| Crystal | System | Method | Remark | Result |
|---|---|---|---|---|
| freestanding (101)-oriented tetragonal Hf0.5Zr0.5O2 (P42/nmc) thin film with a thickness of 2 cation layers | Miller indices referred to a 3.6 × 3.6 × 5.2 Å cell, alternating Hf and Zr planes, 4 H2O adsorbed per 45 Å² cell on each surface | r²SCAN on r²SCAN+rVV10 geometries | not checked against measurements; sensitive to the arrangement of H | magnitude of the difference between its faces' vacuum levels 0.02 eV |
| a free-standing (110) film of 8 cation layers cut from polar orthorhombic (Pca21) HfO2 | polar axis c, with 1 NH3 taken up on each face per 36 Å² cell | LDA on r²SCAN+rVV10 geometries | not checked against measurements; sensitive to the arrangement of H | magnitude of the difference between its faces' vacuum levels 0.01 eV |
| unsupported (001) thin film of I41/amd anatase TiO2 with a thickness of 6 metal-atom layers | 1:1 replacement of oxygen by NH, 3 per side in a 57 Å² (2×2) cell | PBEsol on r²SCAN+rVV10 geometries | not checked against measurements; sensitive to the arrangement of H | magnitude of the difference between its faces' vacuum levels 0.00 eV |
| free-standing (100) slab of monoclinic (P21/c) ZrO2 with 6 cation layers | H2O coverage of 2 per 28 Å² on each side | HSE06 on r²SCAN+rVV10 geometries | not checked against measurements; sensitive to the arrangement of H | magnitude of the difference between its faces' vacuum levels 0.00 eV; change in ionisation energy from the bare film (from the bulk band edge, mean of both faces) -0.98 eV |
| a free-standing (-201) film of 6 cation layers cut from β (C2/m) Ga2O3 | indexed on a 12.2 × 3.0 × 5.8 Å cell, 2×1 cell, with 2 HCl taken up on each face per 45 Å² cell | r²SCAN on r²SCAN+rVV10 geometries | not checked against measurements; sensitive to the arrangement of H | magnitude of the difference between its faces' vacuum levels 0.00 eV |
| freestanding (100)-oriented film of θ-phase Al2O3 (C2/m, 6 cation layers thick) | 2×1 slab with HF adsorbed on both sides, 3 per 33 Å² on each, indexed to a 11.8 × 2.9 × 5.6 Å cell | PBEsol on r²SCAN+rVV10 geometries | not checked against measurements; some molecules are loosely bound and turn easily; sensitive to the arrangement of H | magnitude of the difference between its faces' vacuum levels 0.00 eV |
| (110)-cut slab of B1-MgO (Fm-3m) with 10 cationic layers and vacuum on both sides | 2×2 supercell, 1 NH3 adsorbed on each surface per 50 Å² cell | PBEsol on r²SCAN+rVV10 geometries | not checked against measurements; sensitive to the arrangement of H | magnitude of the difference between its faces' vacuum levels 0.00 eV |
| a free-standing (100) film of 6 cation layers cut from cubic (fluorite, Fm-3m) CeO2 | with 1 H2O taken up on each face per 29 Å² cell | HSE06 on r²SCAN+rVV10 geometries | not checked against measurements; sensitive to the arrangement of H | magnitude of the difference between its faces' vacuum levels 0.00 eV; change in ionisation energy from the bare film (from the bulk band edge, mean of both faces) -0.89 eV |